DFT results

With PBEsol, we obtain for the (112̄0) facet of U-Hg compound UHg₂ in P6/mmm, hexagonal (12.7 Å film) a surface energy σ of 1.1 J/m2.
Calculations on Bi substituting for Te (next to 2 Ba and 2 La) in BaLa2Te4 in Cmcm (1 in 16) with r²SCAN+D3(BJ)-ATM yield a net spin magnetic moment per cell of 1 Bohr magnetons and a highest spin moment of any atom of 0.472 Bohr magnetons.
Calculations on a neutral vacant barium site in BaFeNiP₂ (barium iron nickel phosphide) in C2, monoclinic (30-atom cell, from the pure elements) with HSE06 (remark: doubtful: it includes the strain energy of another functional's geometry) yield a formation energy E_f of 3.1 eV.
With HSE06, we obtain for a neutral vacant palladium site in Sr-Pd-Zn compound Sr₂Pd₄Zn₅ in Fmmm, orthorhombic (33-atom cell) a D(E) averaged from about 0.4 eV below to about 0.4 eV above E_F of 0.315 states/eV per atom.
With rVV10, we obtain for O substituting for Cl (site 2 of 4) in GaAlCl4 in P21/c (1 in 16) a net spin magnetic moment per cell of 1 Bohr magnetons.
Calculations on CrAsSe in Pca2₁, orthorhombic with DD-r²SCANH yield a computed max. energy gap near E_F of 1.338 eV, a computed highest occupied to lowest unoccupied eigenvalue gap of 1.338 eV and a highest spin moment of any atom of 3.109 Bohr magnetons.
With r2SCAN, we obtain for the Ti-Ta-Mo compound Ti₂TaMo₆ in C2/m, monoclinic a lattice parameter a of 7.812 Å, a lattice constant b of 13.28 Å, a unit-cell parameter c of 2.768 Å, a crystal density of 9.861 g/cm^3, a mean distance to the closest neighbouring atom of 2.694 Å and a β (conventional cell) of 91.21 deg.
With PBEsol, we obtain for the (11-20) surface of VNiGa in P-6m2 (6.1 Å film) an electron work function of 4.8 eV.
With OFR2, we obtain for neutral antisite tin on the indium sublattice in Ni₃InSnS₂ (nickel indium tin sulfide) in R3̄m, rhombohedral (28-atom cell) a D(E) averaged from about 0.4 eV below to about 0.4 eV above E_F of 0.490 states/eV per atom.
Calculations on In₃BAs₂Sb₂(010) surface in Cm, monoclinic (6.3 Å film) with PBEsol yield an electron affinity of 4.7 eV.
Calculations on neutral interstitial hydrogen in CsCl₂ (cesium chloride) in I4/mmm, tetragonal (30-atom cell) with LDA (remark: doubtful: differences from other cells or methods may come from unequal k-meshes, smearings or other settings) yield a highest spin moment of any atom of 0.239 Bohr magnetons.
With HSE06, we obtain for BaCa₃O₄ (barium calcium oxide) in Pm3̄m, cubic a bulk modulus of 98 GPa.
With MACE-MPA-0 (machine-learned potential), we obtain for VW₃Co₄Ge₄ (vanadium tungsten cobalt germanide) in Pm, monoclinic a G_Hill of 69.85 GPa, a polycrystalline Young's modulus (Hill) of 190.2 GPa, a highest zone-center phonon frequency of the computed cell of 291.4 1/cm, a ΔE_mix vs. Pnma VCoGe and Pnma WCoGe of -1.299 meV/atom, a ν_H of 0.361 and a longitudinal wave velocity of the polycrystalline aggregate of 5.211 km/s.
With LDA, we obtain for a neutral vacant antimony site (next to 2 B) in InB₄Sb₅ in Cm, monoclinic (30-atom cell, from the pure elements) (remark: doubtful: it includes the strain energy of another functional's geometry) a formation energy E_f of 0.8 eV.
Calculations on a neutral vacant barium site (next to 4 Cu and 8 Sn) in Ba-Cu-Sn compound Ba₂CuSn₃ in Fmmm, orthorhombic (24-atom cell) with optB88-vdW yield a D(E) averaged from about 0.4 eV below to about 0.4 eV above E_F of 0.453 states/eV per atom.
Calculations on the Co-Ni-Cu compound Co₇Ni₂Cu in P3m1, trigonal with HSE12 yield a D(E) averaged from about 0.4 eV below to about 0.4 eV above E_F of 0.259 states/eV per atom, a spin polarization P close to the Fermi level of -16.81 % and a highest spin moment of any atom of 2.221 Bohr magnetons.
Calculations on a phosphorus-on-sulfur substitution (site 2 of 2) in Cd₄S₃Te in P4̄m2, tetragonal (1 in 12) with r2SCAN yield a lattice parameter a of 4.253 Å, a unit-cell parameter c of 12.22 Å, an average of the 4 shortest interatomic distances from the doping site of 2.490 Å and a volume change per atom of 0.040 %.
Calculations on the (100) facet of SrNiGe₂ (strontium nickel germanide) in Cmmm, orthorhombic (10.3 Å film) with PBEsol yield a surface energy σ of 1.0 J/m2.
With HSE06, we obtain for a neutral vacant nickel site (site 3 of 5) in Mn-Fe-Ni compound Mn₃FeNi₁₂ in Cmmm, orthorhombic (32-atom cell) a D(E) averaged from about 0.4 eV below to about 0.4 eV above E_F of 0.233 states/eV per atom, a spin polarization P close to the Fermi level of -16.39 %, a net spin magnetic moment per cell of 47.08 Bohr magnetons and a highest spin moment of any atom of 3.982 Bohr magnetons.
Calculations on the (001) facet of TiTaB₃ (titanium tantalum boride) in Cmcm, orthorhombic (10.7 Å film) with SCAN+rVV10 yield an electron work function of 4.4 eV.
With PET-MAD-S 1.6 (machine-learned potential), we obtain for the Sr-Pt-Zn compound Sr₂PtZn in Amm2, orthorhombic a G_Hill of 22.75 GPa, a polycrystalline Young's modulus (Hill) of 57.91 GPa, a ν_H of 0.273, a longitudinal wave velocity of the polycrystalline aggregate of 3.364 km/s, a speed of sound (shear waves, polycrystal) of 1.881 km/s and a Debye temperature (elastic) of 205.0 K.
Calculations on the (112̄0) facet of Ca-Y-Rh-Sn compound CaYRh₄Sn₂ in P6̄m2, hexagonal (11.1 Å film) with r²SCAN+SOC yield an electron work function of 4.0 eV.
With PBEsol, we obtain for the (101) facet of Nb-W-Mn compound Nb₅WMn₄ in P4/mmm, tetragonal (12.0 Å film) a magnetic moment per atom of 0.3 μ_B/atom.
With r²SCANh, we obtain for In₂SnTe (indium tin telluride) in I4̄2d, tetragonal (remark: doubtful) a computed max. energy gap near E_F of 0.394 eV and a computed highest occupied to lowest unoccupied eigenvalue gap of 0.394 eV.
Calculations on a two-dimensional structure of Pb₈S₄TeSe₃ with r2SCAN (remark: doubtful) yield an electron affinity of 2.7 eV.
Calculations on CaCuO₂ (calcium copper oxide) in Cmmm, orthorhombic with r2SCAN yield a D(E) averaged from about 0.4 eV below to about 0.4 eV above E_F of 0.273 states/eV per atom.
With LDA, we obtain for the (110) facet of Cr-Mn-Co compound CrMn₂Co in P4/mmm, tetragonal (8.1 Å film) (remark: doubtful) an electron work function of 5.2 eV.
Calculations on the Ru-Ni compound Ru₄Ni in Immm, orthorhombic with r2SCAN yield a D(E) averaged from about 0.2 eV below to about 0.2 eV above E_F of 0.914 states/eV per atom.
With HSE06, we obtain for the (100) surface of TlNi3O6 in C2/m (9.4 Å film) (remark: doubtful) an electron affinity of 6.1 eV.
Calculations on the (101) surface of CaY2As2 in P4/mbm (10.5 Å film) with HISS yield an electron affinity of 3.0 eV.
With MS-PBEl, we obtain for the Hf-Cr-Fe-Al compound HfCrFeAl in F4̄3m, cubic a computed max. energy gap near E_F of 0.812 eV and a computed highest occupied to lowest unoccupied eigenvalue gap of 0.812 eV.
Calculations on the (001) facet of KGaH₂ (potassium gallium hydride) in Cmcm, orthorhombic (18.0 Å film) with r2SCAN yield a vertical distance between the film's topmost and bottommost nuclei of 16.22 Å and a shortest interatomic distance d_min of 1.622 Å.